{"compound": "Cs4PtO4 (cesium platinum oxide)", "system": "film, in (010) orientation,, slab thickness of about 13 Å, indexed in the ordered cell, O atoms nearest the surface replaced with Se", "method": "BEEF-vdW", "work function Φ [eV]": 4.1}
{"compound": "Ni2SeTe2", "space_group": "P-1", "system": "(001) slab, 9.9 Å thick layer", "method": "HSE06", "work function Φ [eV]": 4.9}
{"compound": "V2Se3 (vanadium selenide)", "space_group": "Cm", "system": "(010) slab, 15.5 Å thick layer", "method": "PBEsol", "work function Φ [eV]": 4.8}
{"compound": "Au2Cu8Si (gold copper silicide)", "space_group": "C2/m", "system": "(100) slab, 6.3 Å thick layer", "method": "HSE06", "work function Φ [eV]": 4.4}
{"compound": "Sc3NiAl3Si2 (scandium nickel aluminum silicide)", "space_group": "P-62m", "system": "(10-10) slab, 22.7 Å thick layer", "method": "PBEsol", "work function Φ [eV]": 3.5}
{"compound": "Nb-Pt-Pd compound NbPt2Pd6", "space_group": "C2/m", "system": "(001) slab, 11.8 Å thick layer", "method": "r2SCAN", "work function Φ [eV]": 4.9}
{"compound": "Mg4Pt2GaGe (magnesium platinum gallium germanide)", "system": "film, in (11-20) orientation,, slab thickness of about 11 Å, indexed in the ordered cell, Mg atoms nearest the surface replaced with Hg", "method": "HSE06", "work function Φ [eV]": 4.5}
{"compound": "CaCo2P2 (calcium cobalt phosphide)", "space_group": "P4/nmm", "system": "(100) slab, 15.4 Å thick layer", "method": "r2SCAN", "work function Φ [eV]": 3.8}
{"compound": "Mg-Mn-Au compound MgMnAu2", "system": "film, in (110) orientation,, about 9 Å thick, with cadmium in place of the outermost magnesium", "method": "PBEsol", "work function Φ [eV]": 4.5}
{"compound": "Ir-Pd-Ga compound Ir2PdGa3", "space_group": "P4/mmm", "system": "(110) slab, 6.2 Å thick layer", "method": "r2SCAN", "work function Φ [eV]": 4.8}
{"compound": "SrPdP (strontium palladium phosphide)", "space_group": "P2_13", "system": "(001) slab, 6.4 Å thick layer", "method": "PBEsol", "work function Φ [eV]": 3.8}
{"compound": "Ca-Mn-Bi compound CaMn2Bi2", "space_group": "P2_1/m", "system": "(010) slab, 6.1 Å thick layer", "method": "r2SCAN", "remark": "not the ground state", "work function Φ [eV]": 3.4}